Task: estimate the ωB97M(2)//PBE0-D3(BJ) result for the gas-phase reaction Y(NEt2)3 → YH(NEt2)2 + EtN=CHMe (remark: not checked against measurements).
Answer: heat of reaction at 298 K (ΔH, negative if exothermic) 183.8 kJ mol⁻¹

Task: estimate the ωB97M-V//ωB97X-D3(BJ) result for the gas-phase dissociation Ta(NtBu)(NEt2)⁻ → Ta(NEt2) + NtBu⁻ (remark: not checked against measurements).
Answer: energy of dissociation at 0 K 6.24 eV

Q: What does LAK on r2SCAN geometries give for an O atom (bonded to 2 In, 1 Ga and 1 Zn; 3.57 Å from the defect) at interstitial H (charge -1; as a hydroxyl; nearest metals In at 2.3 Å, Zn at 2.5 Å, In at 2.6 Å, Zn at 2.8 Å and In at 2.9 Å) in non-crystalline In–Ga–Zn oxide with [In]:[Ga]:[Zn] = 4:2:3 (remark: such values missed their lab check; a learned potential made the glass; metals trap two of the electrons, and in HSE06 such forms are almost never as stable as charge +1; includes a lasting rearrangement of the glass; the sign means little, as η is near 1)?
A: The oxygen-17 quadrupolar coupling C_Q is 1.91 MHz.

Q: What does r2SCAN+rVV10 give for a substrate-free HfO2 film with a thickness of 6 cation layers, cut parallel to the (100) plane of the polar Pca21 crystal (polar c axis, coverage of 2 NH3 per 25 Å² on each face) (remark: not checked against measurements; it may have no barrier to the lower form; only metastable)?
A: The mean Bader charge of the cations in cation layer 1, counted inward from the surface and averaged over the two faces is 2.61 e, the mean Bader charge of the cations in cation layer 2, counted inward from the surface and averaged over the two faces is 2.66 e and the mean Bader charge of the cations in cation layer 3, counted inward from the surface and averaged over the two faces is 2.66 e.

Q: What does r2SCAN+rVV10 give for a stack of α-In2Se3 (fourfold side down), α-In2Se3 (fourfold side up) and α-In2Se3 (fourfold side down) (bottom to top) in AbBcA CbAaC BcCaB stacking (stacking written from the bottom layer up, anion sites capitalized) (remark: not checked against measurements)?
A: The E_VBM − E_vac(top) at 0.30 of the way from Γ to M is -6.671 eV, the contribution of layer 1 from the bottom to the valence band maximum is 44 %, the contribution of layer 2 from the bottom to the valence band maximum is 56 %, the contribution of layer 3 from the bottom to the valence band maximum is 0.00 %, the vacuum-aligned CBM at the Gamma point (top-side vacuum reference) is -5.814 eV and the layer-projected weight of the conduction band minimum (CBM) on layer 1 from the bottom is 15 %.

Task: estimate the RPBE result for substitutional Al on the Ca sublattice paired with a single Ca vacancy in Al2Ca (No. 227) (remark: not checked against measurements).
Answer: binding energy for Ca vacancy and Al on Ca's site (> 0 is attractive) 0.01 eV

Task: estimate the LAK on r2SCAN geometries result for a Zn atom (bonded to 4 O; 3.91 Å from the defect) at an O vacancy holding one H (charge -1; as H on metal; the missing O was bonded to 2 In and 1 Ga; nearest metals Ga at 2.0 Å, In at 2.7 Å, In at 3.0 Å, In at 3.1 Å and In at 3.4 Å) in non-crystalline In–Ga–Zn oxide with [In]:[Ga]:[Zn] = 10:1:1 (remark: such values missed their lab check; a learned potential made the glass; it may ionize in a larger cell; metals trap two of the electrons, and in HSE06 such forms are almost never as stable as charge +1; includes a lasting rearrangement of the glass).
Answer: ⁶⁷Zn quadrupolar coupling constant C_Q 12.3 MHz

Task: estimate the PBE0-D3(BJ)//ωB97X-D3(BJ) result for gaseous SiCl3(OH) (name: trichloro(hydroxy)silane) (remark: not checked against measurements).
Answer: vertical ionization energy 11.36 eV, IP_ad 11.00 eV, adiabatic EA 0.55 eV and E(neutral) − E(anion) at the anion's equilibrium geometry 2.82 eV

Task: estimate the optB88-vdW//rev-vdW-DF2 result for the reaction CH3CHC* → CH2CHC* + H* on Ru(10-11) (remark: the same calculation in rev-vdW-DF2 missed its lab check).
Answer: Ea from the adsorbed reactant 0.36 eV

Task: estimate the r2SCAN with spin–orbit coupling result for YAu2 (I4/mmm) (remark: not checked against measurements).
Answer: total Fermi surface area, summed over both spins 18.8 Å⁻², vF (Fermi-surface average) 7.58 ×10⁵ m/s and g(EF), electronic density of states per atom at the Fermi level 0.346 states/(eV atom)

Task: estimate the r2SCAN result for an O atom (bonded to 1 In, 1 Ga and 1 Zn at 1.87 to 2.10 Å) in amorphous InGaZnO4 (cooled at 3 K/ps) (defect-free, quenched sample 8) (remark: such values missed their lab check; a learned potential made the glass).
Answer: oxygen-17 quadrupolar coupling C_Q -4.64 MHz and electric field gradient asymmetry parameter 0.72

Q: What does r2SCAN+rVV10 give for H2O adsorbed on hydroxylated wurtzite ZnO(0001) with 5.6 bridging OH per nm² (associative (non-dissociative) adsorption at 0.92 nm⁻²) (remark: the slab has an unscreened polarization field; a bond of the surface opens)?
A: The minimum O-Zn distance between adsorbate O and surface Zn is 2.02 Å, the H-bond distance (shortest), adsorbate O-H donor, H···O acceptor is 1.60 Å and the largest O-H bond length change upon adsorption is 0.056 Å.

Q: What does ωB97X-D3(BJ) give for gaseous Pt(PMe3)⁺ (doublet, cation of: (trimethylphosphine)platinum)?
A: The Pt–P distance is 2.189 Å.

Task: estimate the PBEsol (partly with r2SCAN force constants) + T-matrix and Boltzmann transport result for substitutional P on the In site (P_In) in bixbyite indium oxide (No. 206) (In site with C2 symmetry, charge state +2, free-carrier scattering neglected, defect concentration 1 × 10²⁰ cm⁻³) (remark: the same calculation in r2SCAN missed its lab check on dopants that give free carriers; the defect's scattering is probably a little low).
Answer: κL (300 K, defect IFC perturbation only) 7.82 W m-1 K-1

Q: What does ωB97X-D3(BJ) give for gaseous RuBr(CO)4 (name: bromotetracarbonylruthenium)?
A: The zero point energy (ZPE) is 0.929 eV.

Task: estimate the r2SCAN result for an O vacancy holding one H (charge 0; as H on metal; the missing O was bonded to 2 Ga and 2 Zn; nearest metals Zn at 1.4 Å, Ga at 1.9 Å, Ga at 2.3 Å, Zn at 2.6 Å and Zn at 3.0 Å) in amorphous In-Ga-Zn oxide (In:Ga:Zn = 1:1:4) (remark: not checked against measurements; a learned potential made the glass; this form is never the stable one in HSE06).
Answer: root-mean-square width of the entire electron spin resonance spectrum arising from indium, gallium and hydrogen hyperfine interactions 48.0 mT, rms EPR linewidth ΔB_rms (whole pattern, In, Ga and H hyperfine structure, top-contributing nucleus left out) 4.9 mT and participation ratio P of the spin distribution (~160-atom cell, whole cell = 1) 0.050

Q: What does r2SCAN give for an added fluorine atom in amorphous Mo2C (in one cell, at the highest saddle of the easiest endless path, with nearby atoms Mo 2.04, Mo 2.12, Mo 2.28, C 2.30, Mo 2.50, Mo 2.58 Å away, without zero-point energy) (remark: not checked against measurements; for H in metallic glasses such barriers are mostly above the measured ones; a learned potential made the glass)?
A: The activation energy Qp for permeation from gaseous F2 on a per-atom basis is 0.01 eV.

Task: estimate the detailed balance with unit sticking on optB88-vdW//rev-vdW-DF2 result for CH3NCH2* on Si-terminated NiSi2(111) (remark: the same calculation in rev-vdW-DF2 missed its lab check on binding energies).
Answer: log10 of the desorption rate constant in s⁻¹ at 200 °C 3.2, log10 of the desorption rate constant in s⁻¹ at 300 °C 5.7 and log10 of the desorption rate constant in s⁻¹ at 400 °C 7.4

Q: What does transition-state theory on ωB97M-V//r2SCAN+rVV10 give for the reaction [C5H7O2]* + Hf(NO3)4 → NO3* + [C5H7O2]Hf(NO3)3 at a full inhibitor layer of acetylacetone (enol) (bound by Hacac + NH2* → C5H7O2* + NH3; 3.4 per nm²), less one molecule per cell, on a-Si3N4 with 4.3 NH2/nm² and 4.3 NH/nm² (1.16 nm² supercell, gas pressure 10 Pa) (remark: not checked against measurements; from a constrained structure, not a true saddle; its edge-sharing tetrahedra may be unusually reactive; one patch of a glass that a learned potential made; the slab has a lower form; with estimated vibrations)?
A: The common logarithm of the forward reaction rate coefficient (per second, from the adsorbed state) at 250 °C is -12.6.

Task: estimate the r2SCAN result for an O atom (bonded to 4 Zn; 3.96 Å from the defect) at interstitial H (charge +1; as a hydroxyl; nearest metals Zn at 2.4 Å, Zn at 2.6 Å, Zn at 2.6 Å, Zn at 3.0 Å and Ga at 3.0 Å) in non-crystalline Ga-Zn oxide of metal composition Ga:Zn = 1:5 (remark: such values missed their lab check; a learned potential made the glass).
Answer: oxygen-17 quadrupolar coupling C_Q -1.47 MHz and electric field gradient asymmetry parameter 0.76

Q: What does HSE06 + transition-state theory with a kT/h prefactor give for an O vacancy near the amorphous SiO2/β-Ga2O3(010) interface (0.8 Å into the β-Ga2O3 from interface 1, total charge +1, reaction: H in the O vacancy → the vacancy + H on a nearby anion) (remark: one path at one site in one model; may include a change elsewhere in the stack; the products have a lower arrangement; not checked against measurements)?
A: The log10 k_−1 (k_−1 in s⁻¹, reverse step, ZPE-corrected) at 125 °C is 1.8 and the log10 k_−1 (k_−1 in s⁻¹, reverse step, ZPE-corrected) at 400 °C is 6.6.

Q: What does PBEsol on rescaled r2SCAN geometries give for H in an interstitial position (H_i) in titanium aluminide (TiAl) (No. 123) (at 1 bar H2, assuming no compound formation) (remark: not checked against measurements; run without spin, though r2SCAN would give the crystal moments; beyond the dilute limit, so only a formal value)?
A: The common logarithm of the equilibrium H-to-host atom ratio in solid solution at 100 °C is 0.0 and the common logarithm of the equilibrium H-to-host atom ratio in solid solution at 400 °C is -1.6.

Task: estimate the ωB97M-V//PBE0-D3(BJ) result for the gas-phase reaction AuMe3(PMe3) → AuMe2(PMe3) + Me (remark: not checked against measurements).
Answer: DH_298 (bond dissociation enthalpy) 244.4 kJ mol⁻¹, reaction Gibbs energy, ΔrG, at T = 298 K and p = 1 bar 190 kJ mol⁻¹, reaction Gibbs energy, ΔrG, at T = 500 K and p = 1 bar 153 kJ mol⁻¹ and reaction Gibbs energy, ΔrG, at T = 700 K and p = 1 bar 116 kJ mol⁻¹

Task: estimate the rev-vdW-DF2 result for the band of the umbrella of CH3 bonded to Ga (2 modes per cell) at the reacting site after the step O-H* + GaMe3 → O-GaMe2* + CH4 on α-cristobalite SiO2(101) surface with 4.9 single silanol groups per nm² (cell area 1.6 nm²) (remark: such values missed their lab check in r2SCAN+rVV10; the product may have lower forms).
Answer: intensity-weighted mean harmonic frequency 1198 cm-1